{"formula": "Ce6MnSi2S14", "sg": "P3", "xc": "r²SCAN", "electron density-of-states effective mass [mₑ]": 5.8, "conduction band effective density of states N_c at 300 K [per cm³]": 3.5e+20, "E(next same-spin CB) − E(lowest CB) [eV]": 0.00, "energy offset to the CBM of the other spin channel [eV]": 0.26, "density of states effective mass of holes [mₑ]": 24, "hole effective density of states (Nv) at 300 K [per cm³]": 3e+21}